Computed values

[r2SCAN] PtCeSr2O6 (space group C2/m): E_form = -2.61 eV/atom
[r2SCAN+rVV10] Cs8OCl3F3 (space group R-3m): E_form = -2.31 eV/atom